Simulation summary

[r²SCAN] CdSnO₃ (cadmium metastannate) (R3c), (011̄2)-oriented surface (remark: may be polar): specific surface energy = 1.40 J/m^2
[r²SCAN] Ba₂₄HgHf₅O₃₄(O₂) (P1), (011)-oriented surface: specific surface energy = 0.69 J/m^2
[r²SCAN] Sc₂GaSi₂(301) surface (P4/mbm): specific surface energy = 1.24 J/m^2
[r²SCAN+rVV10] TlAg₂AlS₄(100) surface (I4̄): specific surface energy = 0.69 J/m^2
[r²SCAN] NaLaTa₂O₇(100) surface (Imma): specific surface energy = 1.21 J/m^2
[r²SCAN+rVV10] Ta₃S₂(010) surface (Aem2): specific surface energy = 0.43 J/m^2
[r²SCAN] La3Ni2Cu9 (Immm), (123) surface, no spin: specific surface energy = 1.14 J/m^2
[r²SCAN+D4] NdGeC₆(0001) surface (P6/mmm): specific surface energy = 0.20 J/m^2
[r²SCAN] Os₄GeSi₃(100) surface (P2₁): specific surface energy = 1.94 J/m^2
[r²SCAN] CsRbSn₂P₂(011) surface (Pmc2₁) (remark: perhaps lowered by a distortion): specific surface energy = 0.26 J/m^2
[r²SCAN] orthorhombic samarium monoaluminate(012) surface: specific surface energy = 1.76 J/m^2
[r²SCAN+rVV10] Ra₆AgS₅(131) surface (Cmcm): specific surface energy = 0.48 J/m^2